Computed values

Calculations on adsorbed CH3CH2CH2CH3 on Si-terminated Mo3Si(110) with detailed balance with unit sticking on r2SCAN+rVV10//rev-vdW-DF2 (remark: the same calculation in rev-vdW-DF2 missed its lab check on binding energies) yield a log10 of the desorption rate constant in s⁻¹ (200 °C) of 11.5, a log10 of the desorption rate constant in s⁻¹ (300 °C) of 12.2 and a log10 of the desorption rate constant in s⁻¹ (400 °C) of 12.6.